When [Mo(C2H3O2)(H2O)5]²⁺ in aqueous solution (octahedral, quartet, ligand bound by 1 carboxyl O; ligand, in any protonation state: acetate) is calculated with B3LYP-D4/C-PCM with no outer waters, the highest harmonic wavenumber is 3791 cm-1.
We ran B3LYP-D4/C-PCM with no outer waters on the [Cd(SO4)2(H2O)4]²⁻ anion in water (octahedral, singlet, ligand bound by 2 sulfuryl O; ligand, in any protonation state: sulfate) and found that its highest harmonic wavenumber is 3806 cm-1.